| crystal | symmetry | system | theory | remark | result |
|---|---|---|---|---|---|
| hcp Ru | P63/mmc | averaged over orientations, single crystal with fully diffuse surfaces | PBEsol + a Boltzmann size-effect model | - | thin-film resistivity at 295 K (5 nm thick) 10.8 μΩ cm; thin-film resistivity at 295 K (10 nm thick) 8.44 μΩ cm; thin-film resistivity at 295 K (20 nm thick) 7.19 μΩ cm; thin-film resistivity at 295 K (50 nm thick) 6.44 μΩ cm |
| AuCu3-type YSn3 | Pm-3m | (001) top surface, current along [100], single crystal with fully diffuse surfaces | r2SCAN + a Boltzmann size-effect model | not checked against measurements; its bulk resistivity comes from a calculation that missed its lab check; the phonons aren't converged | thin-film resistivity at 295 K (5 nm thick) 38.1 μΩ cm; thin-film resistivity at 295 K (10 nm thick) 32.8 μΩ cm; thin-film resistivity at 295 K (20 nm thick) 30.3 μΩ cm |
| 4H hexagonal Ag | - | single-crystalline, specularity parameter p = 0, average over crystal orientations | r2SCAN+SOC + a Boltzmann size-effect model | - | thin-film resistivity at 295 K (5 nm thick) 8.85 μΩ cm; thin-film resistivity at 295 K (10 nm thick) 5.72 μΩ cm; thin-film resistivity at 295 K (20 nm thick) 3.95 μΩ cm; thin-film resistivity at 295 K (50 nm thick) 2.76 μΩ cm |
| HfCo2Si2 | I4/mmm | (100) top surface, current in that plane and perpendicular to [010], single crystal with fully diffuse surfaces | r2SCAN + a Boltzmann size-effect model | not checked against measurements; its bulk resistivity comes from a calculation that missed its lab check | thin-film resistivity at 295 K (5 nm thick) 14.1 μΩ cm; thin-film resistivity at 295 K (10 nm thick) 10.9 μΩ cm; thin-film resistivity at 295 K (20 nm thick) 9.13 μΩ cm |
| Pd$_2$Ta | Immm | single-crystalline, specularity parameter p = 0, average over crystal orientations | RPBE + a Boltzmann size-effect model | not checked against measurements; its bulk resistivity comes from a calculation that missed its lab check | thin-film resistivity at 295 K (5 nm thick) 32.7 μΩ cm; thin-film resistivity at 295 K (10 nm thick) 26.0 μΩ cm; thin-film resistivity at 295 K (20 nm thick) 22.5 μΩ cm; thin-film resistivity at 295 K (50 nm thick) 20.3 μΩ cm |
| L21 SnCuRh$_2$ | - | (001) surface orientation, [110] transport direction, no grain boundaries, purely diffuse surface scattering | r2SCAN + a Boltzmann size-effect model | not checked against measurements; its bulk resistivity comes from a calculation that missed its lab check | thin-film resistivity at 295 K (5 nm thick) 23.8 μΩ cm; thin-film resistivity at 295 K (10 nm thick) 15.1 μΩ cm; thin-film resistivity at 295 K (20 nm thick) 10.1 μΩ cm |
| FeB-type HfSi | Pnma | (011) surface orientation, [01$\bar{1}$] transport direction, no grain boundaries, purely diffuse surface scattering | r2SCAN + a Boltzmann size-effect model | not checked against measurements; its bulk resistivity comes from a calculation that missed its lab check | thin-film resistivity at 295 K (5 nm thick) 49.2 μΩ cm; thin-film resistivity at 295 K (10 nm thick) 34.4 μΩ cm; thin-film resistivity at 295 K (20 nm thick) 26.1 μΩ cm |
| L12 ScPd3 | Pm-3m | (001) top surface, current along [100], single crystal with fully diffuse surfaces | r2SCAN + a Boltzmann size-effect model | not checked against measurements; its bulk resistivity comes from a calculation that missed its lab check | thin-film resistivity at 295 K (5 nm thick) 19.4 μΩ cm; thin-film resistivity at 295 K (10 nm thick) 15.2 μΩ cm; thin-film resistivity at 295 K (20 nm thick) 13.0 μΩ cm |
| ZnPd$_5$P | P4/mmm | J ⟂ [1$\bar{1}$0] within the (110) surface plane, single crystal, Fuchs-Sondheimer-type diffuse surfaces with p = 0 | r2SCAN + a Boltzmann size-effect model | not checked against measurements; its bulk resistivity comes from a calculation that missed its lab check | thin-film resistivity at 295 K (5 nm thick) 19.9 μΩ cm; thin-film resistivity at 295 K (10 nm thick) 15.5 μΩ cm; thin-film resistivity at 295 K (20 nm thick) 13.1 μΩ cm |
| V$_3$B$_2$ | P4/mbm | J ⟂ [100] within the (001) surface plane, single crystal, Fuchs-Sondheimer-type diffuse surfaces with p = 0 | r2SCAN + a Boltzmann size-effect model | not checked against measurements; its bulk resistivity comes from a calculation that missed its lab check | thin-film resistivity at 295 K (5 nm thick) 40.7 μΩ cm; thin-film resistivity at 295 K (10 nm thick) 26.5 μΩ cm; thin-film resistivity at 295 K (20 nm thick) 18.9 μΩ cm |
| L12 Ir$_3$Sc | - | (001) surface orientation, [100] transport direction, no grain boundaries, purely diffuse surface scattering | r2SCAN + a Boltzmann size-effect model | not checked against measurements; its bulk resistivity comes from a calculation that missed its lab check | thin-film resistivity at 295 K (5 nm thick) 29.1 μΩ cm; thin-film resistivity at 295 K (10 nm thick) 25.1 μΩ cm; thin-film resistivity at 295 K (20 nm thick) 23.1 μΩ cm |
| B2 ScCu | Pm-3m | (110) top surface, current along [001], single crystal with fully diffuse surfaces | r2SCAN + a Boltzmann size-effect model | not checked against measurements; its bulk resistivity comes from a calculation that missed its lab check | thin-film resistivity at 295 K (5 nm thick) 28.4 μΩ cm; thin-film resistivity at 295 K (10 nm thick) 25.4 μΩ cm; thin-film resistivity at 295 K (20 nm thick) 23.9 μΩ cm |